Calculated properties

DFT-HSE06 run on Sc2TiGaC [P4/mmm] finished: lowest optical phonon at the zone centre (negative if imaginary) = 128.4 cm⁻¹
HSEsol run on CuAl4GaO8 [R3m] finished: lowest optical phonon at the zone centre (negative if imaginary) = 143.9 cm⁻¹
EAM (force field) run on Pd₂CuAu [P4/mmm] finished: lowest optical phonon at the zone centre (negative if imaginary) = 84.57 cm⁻¹
DFT-r2SCAN run on BaCu4As2 [Cmmm], at 10 GPa finished: lowest optical phonon at the zone centre (negative if imaginary) = 47.51 cm⁻¹
DFT-PBEsol run on Ga₂Al₃Sb₅ [R3m], pressure: 4 GPa finished: lowest optical phonon at the zone centre (negative if imaginary) = 32.17 cm⁻¹
PET-OMAD-S (machine-learned potential) run on GeSi7 [Cm], -1.6% biaxial strain in the (001) plane finished: lowest optical phonon at the zone centre (negative if imaginary) = 79.96 cm⁻¹
PET-MAD-S 1.6 (machine-learned potential) run on K2Ag2TiS4 [C222] finished: lowest optical phonon at the zone centre (negative if imaginary) = 26.10 cm⁻¹
MACE-MPA-0 (machine-learned potential) run on Hf₂NbRh₆Zn₃ [Immm], uniaxial strain ε = -2.25% along [010] finished: lowest optical phonon at the zone centre (negative if imaginary) = 45.75 cm⁻¹
MACE-MPA-0 (machine-learned potential) run on La₂AlGa [Amm2] finished: lowest optical phonon at the zone centre (negative if imaginary) = 58.24 cm⁻¹
PET-MAD-S 1.6 (machine-learned potential) run on Ba₂SrBr₆ [P6̄2m] finished: lowest optical phonon at the zone centre (negative if imaginary) = 48.67 cm⁻¹
SevenNet-l3i5 (machine-learned potential) run on Pb₄CoCuAg₂N₂ [I4/mmm] finished: lowest optical phonon at the zone centre (negative if imaginary) = -76.15 cm⁻¹
DFT-r2SCAN run on BiNbO4 [C2/c], +2% biaxial strain in the (001) plane finished: lowest optical phonon at the zone centre (negative if imaginary) = 52.90 cm⁻¹
PET-MAD-S 1.6 (machine-learned potential) run on CsLiTeCl₆ [P312] finished: lowest optical phonon at the zone centre (negative if imaginary) = 44.11 cm⁻¹
PET-OMat-S (machine-learned potential) run on Sc3Zn2Ga [P-3m1], -1.6% biaxial strain in the (0001) plane finished: lowest optical phonon at the zone centre (negative if imaginary) = 100.8 cm⁻¹
AM05 run on MgGeN₂ (magnesium germanium nitride) [R3m] finished: lowest optical phonon at the zone centre (negative if imaginary) = 144.2 cm⁻¹
PET-OMAD-S (machine-learned potential) run on RbMgInCl₆ [P312] finished: lowest optical phonon at the zone centre (negative if imaginary) = 51.44 cm⁻¹
DFT-PBEsol run on B19 MoIr [Pmma] finished: lowest optical phonon at the zone centre (negative if imaginary) = 111.1 cm⁻¹
DFT-r2SCAN run on VP (vanadium phosphide) [I4₁md] finished: lowest optical phonon at the zone centre (negative if imaginary) = 230.3 cm⁻¹
DFT-PBEsol run on HgAuBi₂As₂ [Pm] finished: lowest optical phonon at the zone centre (negative if imaginary) = 45.24 cm⁻¹
MACE-MPA-0 (machine-learned potential) run on HgZn3S4 [Cm], at 2 GPa finished: lowest optical phonon at the zone centre (negative if imaginary) = 35.04 cm⁻¹
MACE-MPA-0+D3(BJ) (machine-learned potential) run on Bi₂SO₆ [C2/c] finished: lowest optical phonon at the zone centre (negative if imaginary) = 62.95 cm⁻¹
DFT-HSE06 run on Cu₂CdSiS₂Te₂ [C2], uniaxial strain ε = -1% along [001] finished: lowest optical phonon at the zone centre (negative if imaginary) = 53.13 cm⁻¹
SevenNet-0 (machine-learned potential) run on WRh₂ [Cmcm] finished: lowest optical phonon at the zone centre (negative if imaginary) = 47.08 cm⁻¹
DFT-r2SCAN run on wurtzite-derived beryllium silicon nitride, pressure: 2.5 GPa finished: lowest optical phonon at the zone centre (negative if imaginary) = 304.2 cm⁻¹, mean electronic relative permittivity = 4.264, long-wavelength refractive index (mean over directions) = 2.065
DFT-r2SCAN run on Zr₃CuZn₂ [P4/mmm], lattice fixed to that of Ti₃CuZn₂ finished: lowest optical phonon at the zone centre (negative if imaginary) = 104.3 cm⁻¹
DFT-PBEsol run on Hf4SbC2As [P-6m2] finished: lowest optical phonon at the zone centre (negative if imaginary) = 67.43 cm⁻¹, resistivity from phonons at 300 K (in the basal plane) = 26.25 μΩ cm, resistivity from phonons at 300 K (along c) = 107.2 μΩ cm, electron-phonon coupling constant λ = 0.549, electrons' mean free path at 300 K = 4.606 nm
MACE-MPA-0 (machine-learned potential) run on MgHfAu₂Si₂ [P6̄m2] finished: lowest optical phonon at the zone centre (negative if imaginary) = 74.95 cm⁻¹
DFT-r2SCAN run on MgNb₂O₆ (magnesium niobate) [Amm2] finished: lowest optical phonon at the zone centre (negative if imaginary) = 63.74 cm⁻¹
HISS run on La₂RhGe [Amm2] finished: lowest optical phonon at the zone centre (negative if imaginary) = 56.85 cm⁻¹
DFT-PBEsol run on In₄Sn₂TeS [I4̄] finished: lowest optical phonon at the zone centre (negative if imaginary) = 33.95 cm⁻¹
DFT-HSE06 run on Ga₂AlP₂As [P3̄m1], lattice fixed to that of In₂AlP₂As finished: lowest optical phonon at the zone centre (negative if imaginary) = -85.44 cm⁻¹
DFT-HSE06 run on AgAl₂B₆ [P6/mmm] finished: lowest optical phonon at the zone centre (negative if imaginary) = 131.2 cm⁻¹